{"compound": "LiTlZrF6", "space_group": "#149", "system": "biaxially strained by +3% in the (0001) plane", "method": "GGA-PBEsol", "strain-induced change in total energy [meV per atom]": 4.602, "average in-plane stress (tensile positive) [GPa]": 1.393}
{"compound": "beta-SrCN2", "space_group": "R-3m", "system": "+5.4% shear strain between [11-20] and [0001]", "method": "r²SCAN", "strain-induced change in total energy [meV per atom]": 0.648, "shearing stress [GPa]": 0.245}
{"compound": "ordered Si1.5Ge0.5C3", "space_group": "#8", "system": "biaxially strained by -0.75% in the (100) plane", "method": "OFR2", "strain-induced change in total energy [meV per atom]": 1.971, "average in-plane stress (tensile positive) [GPa]": -3.626}
{"compound": "dolomite CaMgC2O6", "space_group": "#148", "system": "under uniaxial strain of +1% in the [0001] direction", "method": "DFT-LDA", "strain-induced change in total energy [meV per atom]": 0.272, "σ (uniaxial, tension positive) [GPa]": 0.845}
{"compound": "InGaAlP3", "space_group": "#156", "system": "biaxially strained by +0.5% in the (0001) plane", "method": "PET-OMAD-S (machine-learned potential)", "strain-induced change in total energy [meV per atom]": 0.507, "average in-plane stress (tensile positive) [GPa]": 0.750}
{"compound": "ordered Cd0.25Zn0.75Se0.75Te0.25", "space_group": "#156", "system": "under uniaxial strain of +1.5% in the [11-20] direction", "method": "r²SCAN", "strain-induced change in total energy [meV per atom]": 1.081, "σ (uniaxial, tension positive) [GPa]": 0.895}
{"compound": "ordered Sn0.5Ge0.5", "space_group": "#186", "system": "under uniaxial strain of -1% in the [0001] direction", "method": "GFN1-xTB (tight binding)", "strain-induced change in total energy [meV per atom]": 0.771, "σ (uniaxial, tension positive) [GPa]": -0.920}
{"compound": "CdAl4P4Te", "space_group": "#160", "system": "under uniaxial strain of -1% in the [11-20] direction", "method": "DFT-LDA", "strain-induced change in total energy [meV per atom]": 0.754, "σ (uniaxial, tension positive) [GPa]": -1.051}
{"compound": "Ca3Cd2Cu2As4", "space_group": "#164", "system": "biaxially strained by -0.75% in the (11-20) plane", "method": "r²SCAN", "strain-induced change in total energy [meV per atom]": 0.983, "average in-plane stress (tensile positive) [GPa]": -0.975}
{"compound": "LiSO3F", "space_group": "C2/m", "system": "+1.5% biaxial strain in the (001) plane", "method": "CHGNet 0.3.0+D3(BJ) (machine-learned potential)", "strain-induced change in total energy [meV per atom]": 0.798, "average in-plane stress (tensile positive) [GPa]": 0.713}
{"compound": "CdCN2", "space_group": "#166", "system": "+4.5% shear, axes [0001] and [11-20]", "method": "PET-OMat-S (machine-learned potential)", "strain-induced change in total energy [meV per atom]": 1.502, "shearing stress [GPa]": 0.736}
{"compound": "TiNiGa", "space_group": "#189", "system": "+1% (10-10) biaxial strain, out-of-plane dimension fixed", "method": "MACE-MPA-0 (machine-learned potential)", "strain-induced change in total energy [meV per atom]": 2.604, "average in-plane stress (tensile positive) [GPa]": 2.912}
{"compound": "PtSSe", "space_group": "#166", "system": "+3.6% shear, axes [1-100] and [0001]", "method": "rVV10", "strain-induced change in total energy [meV per atom]": 0.704, "shearing stress [GPa]": 0.240}
{"compound": "TiSiO4", "space_group": "#82", "system": "+2% (001) biaxial strain, out-of-plane dimension fixed", "method": "SevenNet-0 (machine-learned potential)", "strain-induced change in total energy [meV per atom]": 12.28, "average in-plane stress (tensile positive) [GPa]": 4.524}
{"compound": "ZnAlAsSe", "space_group": "#160", "system": "-1.5% (0001) biaxial strain, out-of-plane dimension fixed", "method": "BEEF-vdW", "strain-induced change in total energy [meV per atom]": 5.284, "average in-plane stress (tensile positive) [GPa]": -2.357}
{"compound": "ZnGa2SiAs4", "space_group": "#121", "system": "biaxially strained by +1% in the (100) plane", "method": "r²SCAN", "strain-induced change in total energy [meV per atom]": 1.716, "average in-plane stress (tensile positive) [GPa]": 1.227}